Computed values

At the RPBE on rescaled r2SCAN geometries level, a free-standing wire, 0.95 nm across and running along [001], of AlTi [P4/mmm, no. 123] (indices of the four-atom cell, 18 atoms per repeat, as Al9Ti9) (remark: this method missed its lab check on elements' work functions) shows an electron work function of 3.69 eV.